DFT results

formula, space group, method, resistivity times mean free path along worst axis [×10⁻¹⁶ Ω m²]
BaMgPdAg, R3m, r2SCAN, 31.6